bixbyite Y2O3 exposing an adsorbate-free (111) plane, surface Y atom (bonded to 5 O, and to Br of the adsorbate; 0.9 Å below the adsorbate-free surface's top heavy atom; one of 3 alike) beside reacted HBr (split into Br (on Y) and H (on O)), θ = 0.52 nm⁻² by PBEsol ΔSCF on r2SCAN+rVV10 geometries (remark: its lab check passed, but had no case like this; its calibration, in a metal, may not carry over; other products may be lower; less sure for a transition metal in a compound) => binding energy E_b of the yttrium 3d5/2 level with respect to the vacuum level of the surface without adsorbates (calibrated to one measured line) 160.93 eV